Compound, Space group, Functional, Result
monoclinic CsPu₃F₁₀, Cm, r2SCAN, "sizes of spin moments (with spin-orbit coupling, Pu) 4.24 μB"
tetragonal NbFePt₆, P4/mmm, r2SCAN, "sizes of spin moments (with spin-orbit coupling, Fe) 3.58 μB"
tetragonal MnAg₃Au₄, I4/mmm, r2SCAN, "sizes of spin moments (with spin-orbit coupling, Mn) 4.32 μB; net spin moment (with spin-orbit coupling) 4.48 μB per formula unit"
tetragonal HfNbRu₂, P4/mmm, r2SCAN, "sizes of spin moments (with spin-orbit coupling, Ru) 0.15 μB; net spin moment (with spin-orbit coupling) 0.26 μB per formula unit"
trigonal YScNpO₆, P-31c, r2SCAN+U, "sizes of spin moments (with spin-orbit coupling, Np) 0.96 μB; net spin moment (with spin-orbit coupling) 0.94 μB per formula unit"
monoclinic Bi₂MnSe₄, C2/m, r2SCAN+rVV10, "sizes of spin moments (with spin-orbit coupling, Mn) 4.34 μB"
CoSb3(PO4)6, P1, r2SCAN+U, "sizes of spin moments (with spin-orbit coupling, Co) 3.13 μB; net spin moment (with spin-orbit coupling) 4.00 μB per formula unit"
tetragonal MoFe₂Pt, I-4m2, r2SCAN, "sizes of spin moments (with spin-orbit coupling, Mo) 0.86 μB; net spin moment (with spin-orbit coupling) 3.92 μB per formula unit"